Calculated properties

PBE0-D3(BJ)/SMD//B3LYP-D4 gives the HF/H3O⁺ pathway for Si–O cleavage of the SiO_xN_y model cluster Si(NHSiH3)2(OH)-OSiH3 in water (associative mechanism, 3 additional explicit waters, preformed etchant complex at 1 mol/L) (remark: this method missed its lab check; in ωB97M-V/SMD it lies below a neighboring minimum, so is no barrier from that side) a Gibbs energy of the fourth transition state relative to the separated reactants (2 H transfers, 25 °C) of 2.1 kJ/mol.

transition-state theory on r2SCAN+rVV10 (no better than guessing on published processes) predicts that the initial uptake of bis(ethylcyclopentadienyl)ruthenium after the inhibitor bis(dimethylamino)dimethylsilane (100 Pa; a layer with a one-molecule gap in each cell wherever it stays, which leaves SiOCH with none) on bare Mo(110) against SiOCH (modelled by methylated amorphous SiO2 with 2.8 Si-CH3 and 1.4 OH per nm²) (at 10 Pa precursor) (remark: this method missed its lab check on sticking probabilities; first steps on ideal surfaces, not a film's selectivity; one patch of a glass that a learned potential made; the slab may have a lower form; this approach missed its lab check on selectivity; uptake on Mo(110) may be too high; uptake on SiOCH may be too high) has a log10 of the uptake rate on Mo(110) over that on SiOCH (250 °C) of 18.6 and a log10 of the uptake rate on Mo(110) over that on SiOCH (350 °C) of 15.6.

PBEsol on HSE06 geometries gives oxygen incorporated on the nitrogen sublattice next to fluorine at an interstitial site (O_N–F_i) in hexagonal GaN (charge +1, spin 1/2, about C1 symmetry, nucleus: F with 1 Ga at 1.84 Å, part of the defect, 2.18 Å from the atom with the most spin) (remark: this charge is never the stable one) a net spin on the atom (in its Voronoi cell) of 0.072 electrons.

r2SCAN with HSE06 band edges gives Cr on Al's site in alpha-AlF3 (space group R-3c) (in the growth that favours it most, with chemical potentials relative to the elements of 0 eV for Cr and -3.01 eV for Al) (remark: an unsure finite-size correction; not checked against measurements) a formation energy with Fermi level at valence band top (charge +2) of -3.04 eV.